crystal	space group	case	method	volume [Å³/atom]
ZrPtS4	P2/m	uniaxially strained by -1% along [001]	HSE06+D3	20.8